First-principles data

With an estimate of Eu²⁺'s light (r2SCAN+U ΔSCF and a learned potential's force constants), we obtain for Ba$_3$Si$_4$B$_4$O$_{17}$ [P1, #1] an estimated Stokes shift of Eu²⁺ of 0.49 eV and an estimated width of Eu²⁺'s emission band at 300 K of 286 meV.

With an estimate of Eu²⁺'s light (r2SCAN+U ΔSCF and a learned potential's force constants), we obtain for CsCaThF$_7$ [Amm2, #38] an estimated Stokes shift of Eu²⁺ of 0.44 eV and an estimated width of Eu²⁺'s emission band at 300 K of 276 meV.